La2AuZnSi2 in P-6m2; HSE06; density of states N(E) averaged over approximately EF ± 0.2 eV 0.654 states/eV per atom
Y2SbTe in R-3m, No. 166; r²SCAN-L; density of states N(E) averaged over approximately EF ± 0.2 eV 0.417 states/eV per atom; average vF 6.343 10⁵ m/s
Ir2CoAl4 in R-3m, No. 166; HSE06; density of states N(E) averaged over approximately EF ± 0.2 eV 0.407 states/eV per atom
CaAg4P2 in Cmmm, No. 65, +1.6% biaxial strain in the (001) plane; PBEsol; density of states N(E) averaged over approximately EF ± 0.2 eV 0.253 states/eV per atom; elastic strain energy 3.863 meV per atom; average in-plane normal stress (+ tensile, − compressive) 2.130 GPa
YZrPSe in R3m, No. 160; SCAN+rVV10; density of states N(E) averaged over approximately EF ± 0.2 eV 0.276 states/eV per atom; average vF 3.270 10⁵ m/s
PtSiP2 in P-4m2, No. 115, on the lattice of NiSiP2; HISS; density of states N(E) averaged over approximately EF ± 0.2 eV 0.198 states/eV per atom; average vF 7.778 10⁵ m/s
ZrTi2Mo in P4/mmm; vdW-DF3-opt1; density of states N(E) averaged over approximately EF ± 0.2 eV 1.597 states/eV per atom; average vF 2.971 10⁵ m/s
ZrV2C2 in R-3m, No. 166; HSEsol; density of states N(E) averaged over approximately EF ± 0.2 eV 0.240 states/eV per atom
CoWF6 in R-3, No. 148; MS-B86bl; density of states N(E) averaged over approximately EF ± 0.2 eV 0.697 states/eV per atom; spin polarisation in the vicinity of the Fermi level -100 %; largest local magnetic moment (spin contribution) 2.475 Bohr magnetons
Hf3ZrCN3 in Pm-3m, +1.6% biaxial strain in the (110) plane, other dimensions held; rMS-RPBEl; density of states N(E) averaged over approximately EF ± 0.2 eV 0.281 states/eV per atom
Ta3Nb4 in I4/mmm, No. 139, -2.4% biaxial strain in the (001) plane, other dimensions held; r2SCAN; density of states N(E) averaged over approximately EF ± 0.2 eV 1.346 states/eV per atom; elastic strain energy 27.61 meV per atom; average in-plane normal stress (+ tensile, − compressive) -10.71 GPa
HfPdCu in P4/nmm; HSE12+SOC; density of states N(E) averaged over approximately EF ± 0.2 eV 0.258 states/eV per atom